Computed values

According to r2SCAN+rVV10, Au$_{2}$SbSe$_{3}$ (space group No. 2) has a ρ$_{calc}$ of 7.88 g cm⁻³, a decomposition energy (negative if stable) of 52 meV atom⁻¹ and a cohesive energy E$_{c}$ of 3.20 eV/atom.

At the r2SCAN+U level, CuLiO$_{2}$ (space group No. 166) shows a formation enthalpy of -1.3 eV/atom.

At the r2SCAN level, In$_{2}$TiGe (space group No. 4) shows a ρ$_{calc}$ of 6.56 g cm⁻³, a cohesive energy E$_{c}$ of 3.64 eV/atom and a D(E$_{F}$) of 0.35 per eV per atom.

According to r2SCAN, Mo$_{5}$Si$_{2}$ (space group No. 47) has a ρ$_{calc}$ of 8.76 g cm⁻³, a decomposition energy (negative if stable) of 92 meV atom⁻¹, a cohesive energy E$_{c}$ of 5.61 eV/atom and a D(E$_{F}$) of 0.49 per eV per atom.